[ωB97M-V//r2SCAN+rVV10] fluorinated (111)-oriented slab of bixbyite Y₂O₃ with 3.1 × 10¹⁴ fluorine atoms per cm², reaction Y* + 3 F* + HCOOH(g) → Y vacancy + YF2(HCOO)(g) + HF(g) at a top Y atom (originally bonded to 3 O and 3 F), 1.94 nm² surface cell (remark: r2SCAN+rVV10 missed its lab check on which materials etch): overall reaction energy per atom removed = 8.60 eV
[rev-vdW-DF2] surface reaction RuO₄_ads → RuO₃_ads + O_ads on Ru(10-15) with 8.9 × 10¹⁴ cm⁻² of preadsorbed O, surface cell area 1.35 nm² (remark: the barrier may be too high, as the path starts above the reactants' lowest state; the layer rearranges into a higher form than its reference, and a lower one may exist; the search may have missed a lower arrangement of the layer; the saddle is mainly another motion than the bond's breaking): TS Ru···O distance (bond cleavage) = 2.15 Å, imaginary frequency of the transition state (magnitude, rigid slab) = 112 cm^-1, net charge on the adsorbate at the saddle point (Bader partitioning) = -1.69 e, ΔZPE‡ (forward) = -0.02 eV
[r2SCAN-D4//ωB97X-D3(BJ)] the gas-phase dissociative ionization e⁻ + Si(iPr)Cl3 → Si(iPr)Cl2⁺ + Cl + 2 e⁻ (remark: not checked against measurements): reaction threshold energy from thermochemistry at 0 K = 11.86 eV
[TASK] a regular Si-Si bond with added Cl near the interface of SiO2 on Si(001) (model 2), 1.9 Å into the Si from interface 1 (remark: one site in one model; a metastable level in HSE06; the defect moves or rebonds away from this site; includes a wider rearrangement of the stack; a lower state of another sort isn't counted; the same calculation in HSE06 missed its lab check): ε(+1/0) − E_VBM, Si = 0.81 eV
[rev-vdW-DF2] the reaction cyclo[C(CHCH3)CHCHCHCH]* → cyclo[C(CHCH2)CHCHCHCH]* + H* on Al/Ir-terminated IrAl(110) (remark: this method missed its lab check): activation energy from the adsorbed reactant = 0.58 eV, transition-state energy relative to the gas-phase reactant = -1.84 eV
[ωB97M-V/SMD//B3LYP-D4 with no outer waters] [Pd(OH)₆]²⁻ dissolved in water, octahedral, S = 0: HOMO energy level (E_HOMO) = -9.741 eV, lowest unoccupied molecular orbital (LUMO) energy (state may be diffuse) = 0.262 eV, implicit solvation energy = -934.8 kJ/mol, dipole moment relative to the centre of mass = 0.01 D
[r2SCAN-D4//ωB97X-D3(BJ)] AsOCl + O⁺ + 2e⁻ channel in the electron ionization of gas-phase AsO₂Cl (remark: not checked against measurements): reaction threshold energy from thermochemistry at 0 K = 16.64 eV
[r²SCAN] amorphous InGaZnO4 of low density (5.24 g/cm³), O atom (neighbours Zn at 1.92 Å (which has 3 O), In at 2.12 Å (5 O), In at 2.22 Å (5 O), In at 2.33 Å (6 O); 2.38 Å from the defect) at an O vacancy holding two H (charge +1; as two H on metals; the missing O was bonded to 2 In and 2 Zn; nearest metals In at 2.0 Å, In at 2.2 Å, Zn at 2.2 Å, Zn at 2.3 Å and Ga at 3.4 Å) (remark: a learned potential made the glass; this form is never the stable one in HSE06): ¹⁷O a_iso = -35.0 MHz, principal ¹⁷O HFCC (smallest in magnitude) = -12.1 MHz, oxygen-17 principal hyperfine parameter A of intermediate magnitude = -12.4 MHz, largest-magnitude principal component of the oxygen-17 hyperfine interaction = -80.6 MHz
[ωB97M-V//r2SCAN+rVV10] α-cristobalite SiO2(101) with 4.9 single silanols per nm², etch step (*O)SiF3 + HF(g) → *OH + SiF4(g) (HF breaking the last Si-O back bond, with a neighbouring group of the surface as the proton's relay; once the site has reacted with 2 HF), 1.63 nm² cell (remark: not checked against measurements): adsorption energy E_ads prior to reaction, with negative values for exothermic adsorption = -0.63 eV, E_rxn, isolated reactants to isolated products = -0.08 eV, reaction energy ΔE = E(separated products) − E(separated reactants), best site found = -0.13 eV, ΔE_rxn (separated reactants → adsorbed products, before desorption) = -0.43 eV, energy to desorb the gaseous product = 0.35 eV
[r2SCAN+rVV10] Cu monomer on a monolayer of Au strained pseudomorphically to W(110) (remark: the added element's arrangement is assumed): adatom–surface-atom exchange energy = -0.525 eV
[RPBE//r2SCAN+rVV10] H-covered Si(001)-2×1, reaction Si2H6(g) + H* → SiH3* + SiH4(g) (exchange with a surface group; the molecule's Si atom gives one of its own H atoms to the leaving group, and takes the surface's) at a surface Ge atom next to Si, 2.36 nm² surface cell (remark: not checked against measurements; a higher saddle may lie on the way): E_a (relative to the adsorbed state) = 1.46 eV, saddle-point energy relative to the separated reactants = 1.85 eV, backward barrier from an intermediate = 1.88 eV, overall activation energy, largest rise from any state to a later one, with desorption included = 1.85 eV
[LAK on r2SCAN geometries] amorphous phase of In-Ga-Zn-O with 1:3:2 cation stoichiometry, O atom (bonded to 2 In and 1 Zn at 1.92 to 2.11 Å), defect-free, melt-quenched sample 5 (remark: such values missed their lab check; a learned potential made the glass): ¹⁷O quadrupolar coupling constant C_Q = 4.92 MHz
[DFT-LDA] polar o-ZrO₂ co-doped on the cation sublattice with Sc (3.12%) and Nb (3.12%), zero pressure, one Zr₃₀ScNbO₆₄ SQS (remark: not checked against measurements): ⟨ε_∞⟩ = 5.55
[HSE06-D3//r2SCAN+rVV10] AlMe2Cl adsorbed on bare 4H-SiC(11-20), molecular adsorption, coverage 0.93 nm⁻² (remark: the same calculation in r2SCAN+rVV10 missed its lab check; counts from the monomer, though the vapour can be largely dimers): binding energy to the surface (negative if bound) = -3.75 eV
[r2SCAN+rVV10] a free-standing (100) film of 5 cation layers cut from antipolar orthorhombic (Pbca) ZrO2, indexed on a 10.1 × 5.3 × 5.1 Å cell, bare (remark: not checked against measurements; it may have no barrier to the lower form; only metastable): CN_eff (cation layer 1 from the higher-E_vac side) = 5.4, CN_eff (cation layer 2 from the higher-E_vac side) = 6.8, CN_eff (cation layer 3 from the higher-E_vac side) = 6.2, CN_eff (cation layer 4 from the higher-E_vac side) = 6.4, CN_eff (cation layer 5 from the higher-E_vac side) = 4.9
[ωB97M-V/SMD//B3LYP-D4] first transition state in the aqueous oxidation of the Ge-Si bond of GeH(GeH3)2-SiH3 (a cluster model of SiGe) by HO2⁻, 3 further explicit waters, etchant at 1 mol/L, multistep oxidation; at this point: Si-O forms: Ge–Si(leaving group) Wiberg bond index = 0.97, intrinsic atomic orbital partial charge on the central germanium atom = -0.03 e, intrinsic atomic orbital (IAO) charge of the departing silicon = 0.50 e
[HSE] ordered Hf₀.₅Zr₀.₅O₂ [Pc], Al on the Hf site (Al_Hf), polar orthorhombic phase, Hf and Zr in alternate (001) planes, charge 0, spin 1/2, about C1 symmetry, nucleus: Zr with 7 O at 2.01 to 2.40 Å, 2.4 Å from the atom with the most spin (remark: a lower, rearranged state exists; the isotropic part lacks core polarization): ⁹¹Zr anisotropic hyperfine coupling constant b (A∥ = a + 2b) = -0.33 MHz
[r2SCAN+rVV10] Mo(110) (clean surface), tetrakis(dimethylamido)hafnium adsorbed on a full inhibitor layer of aniline (bound by aniline → C6H6N* + ½ H2; 2.6 per nm²), 1.54 nm² supercell: shortest H···H distance between the molecule and an inhibitor = 2.06 Å, vertical position of the precursor's Hf atom relative to the topmost non-hydrogen atom of the unperturbed layer, positive above = 4.0 Å, net Bader charge of the adsorbed molecule = 0.00 e
[r2SCAN+rVV10] polar o-HfO₂ co-doped on the cation sublattice with Al (6.25%) and V (6.25%), zero pressure, one Hf₂₈Al₂V₂O₆₄ SQS: effective coordination number of Al = 5.6, mean Al bond length = 1.941 Å, effective coordination number of Hf = 6.3, mean Hf bond length = 2.111 Å, effective coordination number of V = 5.0, mean V bond length = 1.846 Å
[r2SCAN + T-matrix and Boltzmann transport] alpha-Al₂O₃, As on the Al site (As_Al), defect charge q = 0, n_def = 1 × 10^20 cm^-3, orientation-averaged (remark: this method missed its lab check): phonon thermal conductivity at 300 K with the defect's mass mismatch but unchanged force constants = 33.8 W/mK, LTC at 300 K with the defect modelled solely by changes in interatomic force constants = 33.4 W/mK
[r²SCAN] a-In-Ga-O (In:Ga = 1:5) containing an O_i defect, at a site where it rests at charge 0 as a peroxide ion, with O bonded to Ga at 1.96 Å, Ga at 1.98 Å, and O bonded to In at 2.06 Å, In at 2.26 Å (remark: a learned potential made the glass; not checked against measurements, and a related check on crystals missed; the RPA puts such levels lower in energy; one site in one model): transition level ε(0/2-) measured down from the CBM = 1.19 eV
[DFT-LDA] 4-layer stack of H-MoTe2 in AbA CaC AcA CaC stacking, stacking listed bottom to top, anions in uppercase (remark: not checked against measurements; the LDA lacks long-range dispersion): interlayer binding energy E_b per interface = 14.90 meV/Å²
[RPBE on r2SCAN geometries] Sc [P63/mmc], coherent twin boundary on (10-11) (remark: not checked against measurements): fault energy per unit area = 94.3 mJ/m²
[ωB97M-V//ωB97X-D3(BJ)] gaseous SiF3(OMe), name: trifluoro(methoxy)silane (remark: not checked against measurements; the ion is at best metastable): adiabatic electron affinity (EA_a) = -0.76 eV, anion VDE = 1.64 eV